First-principles data

compound & case & method & remark & result \\
\hline
Co(CO)$_2$ on Si-terminated CoSi$_2$(111) & - & optB88-vdW//rev-vdW-DF2 & the same calculation in rev-vdW-DF2 missed its lab check & formation energy relative to Co(s), CH$_4$(g), H$_2$O(g) and H$_2$(g) 2.06 eV \\
O_i in a-In-Ga-Zn-O (In:Ga:Zn = 1:4:1) & site with a peroxide configuration at q = 0, one O bonded to two In (2.19, 2.19 Å), the other to Ga (1.87 Å) and In (2.27 Å), E$_F$ at the CBM, referenced to ½O$_2$ & HSE06 hybrid DFT & a learned potential made the glass; not checked against measurements, and a related check on crystals missed; a single hole may be bound too weakly; one site in one model; includes a lasting rearrangement of the glass; a lower form of another sort isn't counted & charged-state formation energy (q = -1) -0.54 eV \\
C vacancy near the interface of SiO2 on 4H-SiC(11-20) & 2.2 Å into the 4H-SiC from interface 2, at a site bonded to 4 Si, Fermi level at the VBM of 4H-SiC, against graphite & HISS & one site in one model; the defect moves or rebonds away from this site; a charge may be bound only by the small cell; not checked against measurements & ΔH$_f$ (q = -1) 6.17 eV \\
SiHCl$_2$* on Si-terminated TiSi(210) (cell axes b < c < a) & - & RPBE//rev-vdW-DF2 & the same calculation in rev-vdW-DF2 missed its lab check & formation energy relative to HCl(g), SiH$_4$(g) and H$_2$(g) -1.87 eV \\
CH$_3$CHC on Ir(111) & - & rev-vdW-DF2 & this method missed its lab check & reaction energy of formation from gaseous CH$_4$ and gaseous H$_2$ 1.74 eV \\
Ru(Me-amd)2 adsorbed on Ru(0001) & Me-amd: N,N'-dimethylacetamidinate & RPBE//rev-vdW-DF2 & the same calculation in rev-vdW-DF2 missed its lab check & formation energy relative to Ru(s), CH$_4$(g), NH$_3$(g) and H$_2$(g) 11.73 eV \\
interstitial O$_2$ in low-density a-InGaZnO$_4$ (5.53 g/cm³) & site beside a cavity, triplet O$_2$ when q = 0, no metal–O bond at either end, n-type limit with E$_F$ at the CBM, vs. O$_2$ gas & HISS & a learned potential made the glass; not checked against measurements, and a related check on crystals missed; without dispersion; one site in one model; includes a lasting rearrangement of the glass & charged-state formation energy (q = -2) -1.03 eV \\
CH3C(CH3)NC(CH3)(O)O adsorbed on Cu(111) & - & RPBE//rev-vdW-DF2 & the same calculation in rev-vdW-DF2 missed its lab check & E$_{form}$ using CH$_4$, NH$_3$, H$_2$O and H$_2$ gases as references 8.13 eV \\
adsorbed cyclo[C(CHC)CHCHCHCH] on the Al-terminated RuAl(100) surface & - & optB88-vdW//rev-vdW-DF2 & the same calculation in rev-vdW-DF2 missed its lab check & reaction energy of formation from gaseous CH$_4$ and gaseous H$_2$ 8.10 eV \\
F_O in amorphous In-Zn oxide (In:Zn = 1:5) & O site initially coordinated by four Zn (1.95, 1.96, 1.96, 2.01 Å), Fermi level at the CBM, chemical potentials from ½F$_2$ and ½O$_2$ & HISS & a learned potential made the glass; not checked against measurements; one site in one model & charged-state formation energy (q = +1) -0.55 eV \\
Mo((CH3)3CN)Cl adsorbed on Mo(110) & - & rev-vdW-DF2 & this method missed its lab check & formation energy referenced to solid Mo and gas-phase CH$_4$, NH$_3$, HCl and H$_2$ 0.03 eV \\
CH$_3$C(CH)CH$_2$* on the Si-terminated hexagonal MoSi$_2$(10-11) surface & - & optB88-vdW//rev-vdW-DF2 & the same calculation in rev-vdW-DF2 missed its lab check & reaction energy of formation from gaseous CH$_4$ and gaseous H$_2$ 2.69 eV \\
F occupying the oxygen site in amorphous 1:1:2 In-Ga-Zn oxide & site mean, E$_F$ set to the CBM, μ values = ½E(F$_2$) and ½E(O$_2$) & HISS & a learned potential made the glass; not checked against measurements; some of its traps are shallow in r2SCAN, and may ionise in a larger cell & charged-state formation energy (q = -1) 0.37 eV \\
SiH2Cl adsorbed on Si-terminated MnP-type RhSi(011) (axes b < a < c) & - & optB88-vdW//rev-vdW-DF2 & the same calculation in rev-vdW-DF2 missed its lab check; some starts fell apart, so it may be short-lived & formation energy relative to SiH$_4$(g), HCl(g) and H$_2$(g) -2.09 eV \\
an O vacancy near the interface of SiO2 on Si3N4 & 5.1 Å into the amorphous SiO2 from interface 1, at a site bonded to 2 Si, Fermi level at the VBM of amorphous Si3N4, against O2 molecules & HISS & one site in one model; not checked against measurements & ΔH$_f$ (q = 0) 5.95 eV \\
CHNH on Si-terminated NiSi$_2$(111) & - & r²SCAN+rVV10//rev-vdW-DF2 & the same calculation in rev-vdW-DF2 missed its lab check & formation energy relative to CH$_4$(g), NH$_3$(g) and H$_2$(g) 1.89 eV \\
OH(ads) on nitrogen-terminated ε-TaN(10-11) & - & RPBE//rev-vdW-DF2 & the same calculation in rev-vdW-DF2 missed its lab check & reaction energy of formation from gaseous H$_2$O and gaseous H$_2$ -1.63 eV \\
OH/Rh(111) with 1.9 acac nm⁻² preadsorbed & 1.57 nm² cell, acac: acetylacetonate & RPBE//rev-vdW-DF2 & the same calculation in rev-vdW-DF2 missed its lab check on clean surfaces & reaction energy of formation from gaseous H$_2$O and gaseous H$_2$ 0.43 eV \\
Al(N(CH$_3$)$_2$)2* on Al/Sc-terminated Al$_3$Sc(111) & - & rev-vdW-DF2 & this method missed its lab check & formation energy relative to Al(s), CH$_4$(g), NH$_3$(g) and H$_2$(g) 1.86 eV \\
Ti(CH$_2$)(CH$_3$) on the mixed nitrogen/titanium-terminated TiN (100) surface & - & RPBE//rev-vdW-DF2 & the same calculation in rev-vdW-DF2 missed its lab check & formation energy with Ti(s), CH$_4$(g) and H$_2$(g) as reference states 2.78 eV \\
Al(CH3)Br adsorbed on Al-terminated Al3Ti(110) & - & optB88-vdW//rev-vdW-DF2 & the same calculation in rev-vdW-DF2 missed its lab check & formation energy relative to Al(s), HBr(g), CH$_4$(g) and H$_2$(g) -1.86 eV \\
N$_2$ interstitial in amorphous In-Ga oxide with a cation ratio of In:Ga = 2:1 & E$_F$ = E$_{CBM}$, with respect to N$_2$(g), site bordering a void, geometry at charge 0: N$_2$ molecule, one N with d(N–In) = 2.58 Å, the other without metal bonds & DD-PBE0 & a learned potential made the glass; not checked against measurements; without dispersion; one site in one model; includes a lasting rearrangement of the glass & charged-state formation energy (q = 0) 1.07 eV \\
MoCpN adsorbed on Mo/N-terminated β-Mo2N(001) & - & r²SCAN+rVV10//rev-vdW-DF2 & the same calculation in rev-vdW-DF2 missed its lab check & formation energy relative to Mo(s), CH$_4$(g), NH$_3$(g) and H$_2$(g) 5.23 eV \\
interstitial hydrogen close to the interface between Al$_2$O$_3$ and GaN(0001) & 0.6 Å into the amorphous Al2O3 from interface 1, the Ga face, (0001), of GaN against Al2O3, bonded to 1 O at charge +1, bonded to 1 Al at charge -1, Fermi level at the VBM of GaN, against H2 molecules & r2SCAN meta-GGA & one site in one model; its depth differs with its charge; not checked against measurements & ΔH$_f$ (q = +1) -1.56 eV; ΔH$_f$ (q = -1) 3.19 eV \\
an N vacancy near the interface of Si3N4 on Si(111) & 2.2 Å into the amorphous Si3N4 from interface 2, at a site bonded to 3 Si, Fermi level at the VBM of Si, against N2 molecules & HSE06 hybrid DFT & one site in one model; not checked against measurements & ΔH$_f$ (q = +1) 4.14 eV; ΔH$_f$ (q = 0) 5.12 eV; ΔH$_f$ (q = -1) 4.70 eV \\
chlorine interstitial (Cl_i) in amorphous In-Ga oxide with In:Ga = 1:2 & at a site where it rests at charge -1 as a chloride ion, with Cl bonded to Ga at 2.46 Å, Ga at 2.47 Å, In at 2.88 Å, Fermi level at the conduction band minimum, against ½Cl2 & HISS & a learned potential made the glass; not checked against measurements; one site in one model; includes a lasting rearrangement of the glass & charged-state formation energy (q = -1) -1.24 eV \\
interstitial O in amorphous In-Ga-Zn oxide (In:Ga:Zn = 2:1:3) & at a site where it rests at charge 0 as a peroxide ion, with O bonded to Zn at 1.99 Å, Zn at 2.01 Å, Zn at 2.41 Å, and O bonded to Zn at 2.05 Å, Zn at 2.18 Å, In at 2.27 Å, Fermi level at the conduction band minimum, against ½O2 & r2SCAN meta-GGA & a learned potential made the glass; not checked against measurements, and a related check on crystals missed; a single hole may be bound too weakly; one site in one model & charged-state formation energy (q = -1) 0.36 eV \\
Cl on O's site in amorphous In-Ga oxide (In:Ga = 3:1) & at an O site originally bonded to Ga at 1.97 Å, In at 2.12 Å, In at 2.19 Å, In at 2.32 Å, Fermi level at the conduction band minimum, against ½Cl2 and ½O2 & HISS & a learned potential made the glass; not checked against measurements; one site in one model; includes a lasting rearrangement of the glass & charged-state formation energy (q = -1) 3.32 eV \\
vacant Si site near the interface between a pseudomorphic Si$_{0.75}$Ge$_{0.25}$ layer and its Si(001) substrate & 4.8 Å into the Si0.75Ge0.25 from interface 1, at a site bonded to 4 Si, Fermi level at the VBM of Si0.75Ge0.25, against Si & HISS & one site in one model; the defect moves or rebonds away from this site; not checked against measurements & ΔH$_f$ (q = +2) 4.37 eV; ΔH$_f$ (q = +1) 4.27 eV \\
CH3CHC adsorbed on Al-terminated γ-TiAl(110) & - & optB88-vdW//rev-vdW-DF2 & the same calculation in rev-vdW-DF2 missed its lab check & reaction energy of formation from gaseous CH$_4$ and gaseous H$_2$ 2.50 eV \\
Ir(CH3C(O)CHC(CH2)O)(acac) adsorbed on Si-terminated IrSi(011) (axes b < a < c) & acac: acetylacetonate & rev-vdW-DF2 & this method missed its lab check & formation energy relative to Ir(s), CH$_4$(g), H$_2$O(g) and H$_2$(g) 8.78 eV \\
N_O in amorphous In-Ga oxide (In:Ga = 1:5) & for E$_F$ at the conduction band minimum and ½N$_2$ and ½O$_2$ reservoirs, at the oxygen site formerly bound to gallium at 1.87 and 1.89 Å and indium at 2.13 Å & DD-PBE0 & a learned potential made the glass; not checked against measurements, and a related check on crystals missed; a single hole may be bound too weakly; one site in one model & charged-state formation energy (q = 0) 4.59 eV \\